crystal  space group  system  theory  share of antisites at 1000 K by a learned potential's cluster expansion, scaled to DFT [%]  ordering energy by a learned potential's cluster expansion, scaled to DFT [meV per atom]
Y₂RuGe₂  C2/m  pair: Ge Ru  PET-OMATPES scaled to r2SCAN, in a cluster expansion on structures that the potential relaxed and DFT didn't  0.0  227